Computed values

Task: estimate the optPBE-vdW result for the Co_Te defect in α-O₂Te (1 in 8) (remark: doubtful: it includes the strain energy of another functional's geometry).
Answer: substitution energy 1.87 eV

Q: What does HSE06 give for the neutral Pt_Si defect (site 2 of 3) in Ca₂Pt₃RuSi₄ in P4̄m2 (30-atom cell)?
A: The DOS near EF (about ±0.4 eV) is 0.312 states/eV per atom.

Task: estimate the HSE06 result for the neutral Nb_Ta defect in NbSnTa in I4mm (27-atom cell, from the pure elements) (remark: doubtful: it includes the strain energy of another functional's geometry).
Answer: E_form -0.22 eV

Task: estimate the r2SCAN result for the neutral V_W defect (site 3 of 3) in TaW₅ in C2/m (36-atom cell).
Answer: DOS near EF (about ±0.4 eV) 0.484 states/eV per atom